Calculated properties

Task: estimate the MACE-MPA-0+D3(BJ) (machine-learned potential) result for bismuth disulfide (C2/m) (uniaxial [100] strain of +0.8%).
Answer: elastic strain energy 0.300 meV per atom and σ_uniaxial (tensile > 0) 0.521 GPa

Q: What does PET-OMAD-S (machine-learned potential) give for CoNi₃Si₄ (R3) (biaxially strained by +3% in the (0001) plane)?
A: The elastic strain energy is 16.12 meV per atom and the mean in-plane stress (negative in compression) is 7.206 GPa.